{"compound": "F6 Ir1 Ni1", "space_group": "#163", "method": "r2SCAN+U", "bulk over shear modulus": 1.89, "longitudinal sound speed [km/s]": 4.06, "transverse sound speed [km/s]": 2.26, "mean sound speed [km/s]": 2.51, "Debye temperature [K]": 328, "minimum lattice thermal conductivity [W/(m K)]": 0.92}
{"compound": "As1 Co1 P1", "space_group": "#4", "method": "DFT (r2SCAN)", "nearest neighbours (Co–P) [Å]": 2.18, "nearest neighbours (Co–As) [Å]": 2.31, "nearest neighbours (As–P) [Å]": 2.35}
{"compound": "Li2AgP2O7", "space_group": "C2/c", "method": "DFT (r2SCAN)", "Curie Weiss temperature [K]": -26}
{"compound": "MnAuSn2", "space_group": "P-3m1", "method": "DFT (r2SCAN)", "mean Bader basin volume (Mn) [Å³]": 14.2, "mean Bader basin volume (Au) [Å³]": 24.6, "mean Bader basin volume (Sn) [Å³]": 24.5}
{"compound": "Bi1 Cl8 Na2 Sn1", "space_group": "#10", "method": "r2SCAN+rVV10", "volume [Å³/atom]": 27}
{"compound": "Al3 Si1 Sr2", "space_group": "#166", "method": "DFT (r2SCAN)", "field gradient Vzz (Sr) [×10²¹ V/m²]": -2.33, "field gradient's asymmetry (Sr)": 0.00, "quadrupole coupling size (Sr) [MHz]": 17.2, "highest NQR line (Sr) [MHz]": 2.87, "field gradient Vzz (Al) [×10²¹ V/m²]": 1.81, "field gradient's asymmetry (Al)": 0.60}
{"compound": "KH2C10O8S4", "space_group": "#2", "method": "DFT (r2SCAN)", "electrons per atom (filled shells, K 3p)": 6.0, "band centre from the Fermi level (filled shells, K 3p) [eV]": -12.41, "electrons per atom (filled shells, H 1s)": 0.4, "band centre from the Fermi level (filled shells, H 1s) [eV]": -10.08, "electrons per atom (filled shells, C 2p)": 2.1, "band centre from the Fermi level (filled shells, C 2p) [eV]": -6.53}
{"compound": "Cu2 Ru1 Zn5", "space_group": "#139", "method": "DFT (r2SCAN)", "reflectance (450 nm) [%]": 53, "reflectance (550 nm) [%]": 47, "reflectance (633 nm) [%]": 52, "reflectance (650 nm) [%]": 53}